Computed values

- ordered PbZr₀.₅Ti₀.₅O₃ (P4/mmm, tetragonal): DFT (LDA) theoretical smallest direct gap 2.183 eV
- Ge2N2O (Cmc21), -1.5% uniaxial strain along [001]: PBE0@PBE theoretical smallest direct gap 5.255 eV
- zinc-blende cadmium sulfide (F4̄3m, cubic), +1.5% (110) biaxial strain: GW (G0W0 from PBE) theoretical smallest direct gap 1.805 eV [lab value: unstrained CdS (sphalerite, F-43m): band gap 2.42 eV (298 K)]
- α-gallium nitride: HSEsol theoretical smallest direct gap 3.186 eV [lab value: band gap 3.44 eV (wurtzite, 300 K)]